We ran DFT-r2SCAN on Ag$_{4}$Sc$_{4}$CdIn$_{3}$Al$_{4}$ in Immm, #71 and found that its mean distance from Cd to its 12 nearest neighbours is 2.999 Å.